[DFT-PBEsol] interstitial B at the Σ7 (321)[-111] symmetric tilt grain boundary in CsCl-type NiAl, Γ = 1/0.92 atoms/nm² (remark: not checked against measurements): E_seg at the most stable site, relative to a bulk NiAl interstitial site (negative = bound) = -2.72 eV
[DFT-r2SCAN] interstitial C at the coincidence interface of NiAl(110) with Ru(0001), one solute atom per 0.93 nm², matched at 8:15 surface cells, rotated by 30°, Ru strained by -0.2% and -2.2% (remark: not checked against measurements; an idealized interface, with no sites tried inside the Ru): E_seg at the most stable site, relative to a bulk NiAl interstitial site (negative = bound) = -2.37 eV